{"compound": "Ru(0001) (clean surface)", "system": "surface Ru atom (bonded to 9 Ru, and to 2 C of the adsorbate; level with the adsorbate-free surface's top heavy atom; one of 2 alike) beside intact adsorbed MgCp2, coverage 0.99 × 10¹⁴ cm⁻²", "method": "r²SCAN on r²SCAN+rVV10 geometries", "remark": "partly dissociated, with a bond stretched by over 18%", "Bader charge of Ru (ground state) [e]": 0.09, "Bader charge of Ru (with the core hole, counting its charge) [e]": -0.20}